Computed values

Formula, Space group, Theory, Magnetic moment per atom [μB/atom]
CeNi2Al5, Immm, PBE, 0.0
BaNi2(PO4)2, R-3, r2SCAN, 0.0
ThMn6Sn6, #71, r²SCAN+rVV10, 1.6
Na3Mn3SbP2, #129, r²SCAN+rVV10, 0.0
LiVCl3, #164, PBE, 0.0
Na2CaSe2, Pbcn, r2SCAN, 0.0
KZnAs, #194, r2SCAN, 0.0
LiNbO3-type ZnSnO3, #161, r2SCAN, 0.0
PdReCl6, #148, r²SCAN+rVV10, 0.0
Re3NiB, #194, r2SCAN, 0.0
LiScSnO4, #74, r2SCAN, 0.0
cubic CsSrCl3, Pm-3m, r²SCAN0, 0.0